Computed values

With DFT-r2SCAN, we obtain for tetragonal Ta₄NiSi [I422] a bare conduction-electron plasma energy E_p of 2.04 eV, a minimum principal-axis bare plasma energy ħω_p,min of 1.87 eV, a ħω of the lowest plasmon of 21.00 eV, a solar absorptivity of the opaque material of 44 %, a luminous transmittance of a 10 nm thick film of 24 % and a hyperbolic bandwidth of 0.00 eV. Calculations on LaNi2Ge2 [I4/mmm] with DFT-r2SCAN yield a bare conduction-electron plasma energy E_p of 4.65 eV, a minimum principal-axis bare plasma energy ħω_p,min of 4.29 eV, a solar absorptivity of the opaque material of 48 %, a luminous transmittance of a 10 nm thick film of 36 % and a ⟨ε_2^inter⟩ (800–2500 nm) of 18. With DFT-r2SCAN, we obtain for Cu2AuZn3 [Cmmm] a bare conduction-electron plasma energy E_p of 8.81 eV, a minimum principal-axis bare plasma energy ħω_p,min of 8.65 eV, a ħω of the lowest plasmon of 11.40 eV, a −Re(ε)/Im(ε) at a wavelength of 633 nm of 1.3, a solar absorptivity of the opaque material of 19 % and a luminous transmittance of a 10 nm thick film of 33 %. Calculations on orthorhombic Ta₅Cu [Cmmm] with DFT-r2SCAN yield a bare conduction-electron plasma energy E_p of 5.16 eV, a minimum principal-axis bare plasma energy ħω_p,min of 4.61 eV, a ħω of the lowest plasmon of 21.24 eV, a −Re(ε)/Im(ε) at a wavelength of 633 nm of 0.36, a solar absorptivity of the opaque material of 35 % and a luminous transmittance of a 10 nm thick film of 24 %. With DFT-r2SCAN, we obtain for cubic Mn₂NiSi [F4̄3m] a bare conduction-electron plasma energy E_p of 3.64 eV, a ħω of the lowest plasmon of 17.75 eV, a solar absorptivity of the opaque material of 50 %, a luminous transmittance of a 10 nm thick film of 28 % and a ⟨ε_2^inter⟩ (800–2500 nm) of 27. Calculations on cubic YScMg₂ [Fm3̄m] with DFT-r2SCAN yield a bare conduction-electron plasma energy E_p of 3.48 eV, a minimum principal-axis bare plasma energy ħω_p,min of 3.42 eV, a ħω of the lowest plasmon of 11.64 eV, a −Re(ε)/Im(ε) at a wavelength of 633 nm of 0.26, a solar absorptivity of the opaque material of 44 % and a luminous transmittance of a 10 nm thick film of 31 %. With r²SCAN+rVV10, we obtain for monoclinic PtGeTe₄ [C2/m] a bare conduction-electron plasma energy E_p of 4.11 eV, a minimum principal-axis bare plasma energy ħω_p,min of 3.25 eV, a ħω of the lowest plasmon of 18.36 eV, a −Re(ε)/Im(ε) at a wavelength of 633 nm of 0.24, a solar absorptivity of the opaque material of 35 % and a luminous transmittance of a 10 nm thick film of 17 %. Calculations on orthorhombic TiCu₆Be₆ [Immm] with DFT-r2SCAN yield a bare conduction-electron plasma energy E_p of 3.99 eV, a minimum principal-axis bare plasma energy ħω_p,min of 3.82 eV, a ħω of the lowest plasmon of 16.97 eV, a −Re(ε)/Im(ε) at a wavelength of 633 nm of 0.54, a solar absorptivity of the opaque material of 34 % and a luminous transmittance of a 10 nm thick film of 26 %. Calculations on tetragonal MgRh₂Sn₂ [P4/mbm] with DFT-r2SCAN yield a bare conduction-electron plasma energy E_p of 3.49 eV, a minimum principal-axis bare plasma energy ħω_p,min of 3.17 eV, a ħω of the lowest plasmon of 11.22 eV, a solar absorptivity of the opaque material of 47 %, a luminous transmittance of a 10 nm thick film of 29 % and a hyperbolic bandwidth of 0.00 eV. Calculations on hexagonal ZnIn₃Ga₃Ge₂ [P6̄2m] with DFT-r2SCAN yield a bare conduction-electron plasma energy E_p of 6.79 eV, a minimum principal-axis bare plasma energy ħω_p,min of 6.67 eV, a ħω of the lowest plasmon of 13.02 eV, a −Re(ε)/Im(ε) at a wavelength of 633 nm of 1.1, a solar absorptivity of the opaque material of 17 % and a luminous transmittance of a 10 nm thick film of 8 %. Calculations on monoclinic Y₂NiAg [P2₁/m] with DFT-r2SCAN yield a bare conduction-electron plasma energy E_p of 3.69 eV, a minimum principal-axis bare plasma energy ħω_p,min of 2.90 eV, a ħω of the lowest plasmon of 11.86 eV, a −Re(ε)/Im(ε) at a wavelength of 633 nm of 0.33, a solar absorptivity of the opaque material of 38 % and a luminous transmittance of a 10 nm thick film of 30 %. With DFT-r2SCAN, we obtain for tetragonal Mg₂Au₃Zn [P4/mmm] a bare conduction-electron plasma energy E_p of 8.16 eV, a minimum principal-axis bare plasma energy ħω_p,min of 7.20 eV, a −Re(ε)/Im(ε) at a wavelength of 633 nm of 1.4, a solar absorptivity of the opaque material of 16 %, a luminous transmittance of a 10 nm thick film of 20 % and a hyperbolic bandwidth of 0.00 eV. With DFT-r2SCAN, we obtain for monoclinic La₂Co₂Si [C2/c] a bare conduction-electron plasma energy E_p of 1.51 eV, a minimum principal-axis bare plasma energy ħω_p,min of 1.26 eV, a ħω of the lowest plasmon of 13.28 eV, a solar absorptivity of the opaque material of 41 %, a luminous transmittance of a 10 nm thick film of 16 % and a hyperbolic bandwidth of 0.00 eV. Calculations on monoclinic In₇Sn₄Bi [C2/m] with DFT-r2SCAN yield a bare conduction-electron plasma energy E_p of 7.06 eV, a minimum principal-axis bare plasma energy ħω_p,min of 6.33 eV, a ħω of the lowest plasmon of 12.45 eV, a −Re(ε)/Im(ε) at a wavelength of 633 nm of 1.2, a solar absorptivity of the opaque material of 16 % and a luminous transmittance of a 10 nm thick film of 12 %. With DFT-r2SCAN, we obtain for Mg8PtIn5 [I-4m2] a bare conduction-electron plasma energy E_p of 4.26 eV, a ħω of the lowest plasmon of 11.52 eV, a −Re(ε)/Im(ε) at a wavelength of 633 nm of 0.94, a solar absorptivity of the opaque material of 22 %, a luminous transmittance of a 10 nm thick film of 16 % and a hyperbolic bandwidth of 0.00 eV. Calculations on tetragonal Sc₅Zr₄Ag [P4/mmm] with DFT-r2SCAN yield a bare conduction-electron plasma energy E_p of 2.96 eV, a minimum principal-axis bare plasma energy ħω_p,min of 2.11 eV, a ħω of the lowest plasmon of 14.36 eV, a −Re(ε)/Im(ε) at a wavelength of 633 nm of 0.21, a solar absorptivity of the opaque material of 39 % and a luminous transmittance of a 10 nm thick film of 27 %.